Task: estimate the r²SCAN+rVV10 result for InEuNa$_2$Sb$_2$ in #26.
Answer: net magnetic moment μ 0.0 μ_B/atom

Q: What does r²SCAN+U give for monoclinic WInSrBaO₆ in C2/c?
A: The maximum sphere-projected spin moment is 0.42 μ_B, the mean spin splitting ⟨ΔE$_s$⟩ of the filled bands (topmost 1 eV) is 0.006 eV and the average spin splitting within 1 eV above the conduction band minimum is 0.013 eV.

Task: estimate the r²SCAN result for Na3Ce2PuS6 in C2/m.
Answer: Ce 5d orbital occupancy per atom 1.7, Ce 4f orbital occupancy per atom 1.2, Ce 4f-band center vs. VBM (occupied states) -0.29 eV, Pu 6d orbital occupancy per atom 2.0, Pu 5f orbital occupancy per atom 5.3 and Pu 5f-band center vs. VBM (occupied states) -1.14 eV

Task: estimate the r²SCAN+rVV10 result for C22H13F in P21.
Answer: effective mass of electrons along the crystallographic b axis 1.6 mₑ and electron effective mass at 5° from the a axis 15 mₑ

Q: What does r²SCAN give for Cu$_{10}$Ni$_2$La in #69?
A: The lanthanum 5d density of states at the Fermi energy per eV per lanthanum atom is 0.80, the lanthanum 4f density of states at the Fermi energy per eV per lanthanum atom is 0.090, the nickel 3d density of states at the Fermi energy per eV per nickel atom is 0.92 and the copper 3d density of states at the Fermi energy per eV per copper atom is 0.13.

Q: What does r²SCAN+rVV10 give for InBa$_2$AsTe$_5$ in #36?
A: The computed minimum direct band gap with spin-orbit coupling is 0.99 eV.

Q: What does r²SCAN give for ordered YAu$_2$In$_{0.5}$Al$_{1.5}$ in #115?
A: The ε$_2$^inter(0.5 eV) is 60, the ε$_2$^inter(0.75 eV) is 32, the ε$_2$^inter(1 eV) is 19, the ε$_2$^inter(1.25 eV) is 17, the ε$_2$^inter(1.5 eV) is 19 and the ε$_2$^inter(2 eV) is 9.7.

Q: What does r²SCAN give for CaEu3N2H2 in Cm?
A: The computed bandgap energy is 0.0 eV.